Zr4AsSe5 [C2/m] by r2SCAN+D3(BJ)-ATM (remark: doubtful: it includes the strain energy of another functional's geometry) => ΔE$_f$ -1.52 eV atom⁻¹
LaPtAs [P63/mmc], neutral Pt-on-As antisite, 36-atom cell, from the pure elements by MS1 (remark: doubtful: it includes the strain energy of another functional's geometry) => formation enthalpy 1.23 eV
Au2Ag8In [C2/m], (001) surface, 6.2 Å film by HISS => WF 4.31 eV
Sr8AuAs5 [I-4], La substituting for Sr (site 2 of 2), 1 in 16 by r2SCAN0 => computed gap between the highest occupied and lowest unoccupied levels 1.048 eV, cell spin magnetic moment 1 μ_B
CrB-type YSi(001) surface, 17.1 Å thick film by r2SCAN => surface energy per unit area 1.23 J m-2
tetragonal La$_2$Rh$_4$AuAs$_3$ [P-4m2, No. 115] by r2SCAN (remark: doubtful: the average over energy may be far from the value at the Fermi level itself, and can even change the other way) => DOS near E$_F$ (about ±0.4 eV) 0.554 states/eV per atom
Cu2SnCl6 [R-3] by rVV10 (remark: without LO-TO splitting) => highest phonon wavenumber at q = 0 (without LO–TO splitting) 268 cm-1
triclinic Sn$_2$GeTe$_4$ [P-1, No. 2], Sb$_\text{Sn}$, 1 out of 10 by HSE03 => DOS near E$_F$ (about ±0.4 eV) 0.337 states/eV per atom
trigonal Y$_2$ScN$_3$ [P-3m1, No. 164] by HSE06 => computed VBM–CBM gap 0.98 eV
orthorhombic RaMg$_2$S$_3$(010) surface [Immm, No. 71], 10.4 Å thick film by r2SCAN => surface energy per unit area 0.48 J m-2
tetragonal LaPtPdAl$_2$ [P4/nmm, No. 129] by PET-MAD-S 1.6 (machine-learned potential) => ΔE$_f$ -1.10 eV atom⁻¹
monoclinic In$_2$Ga$_2$AlN$_5$ [C2, No. 5] by HSE06 => computed E$_g$ (direct) 2.158 eV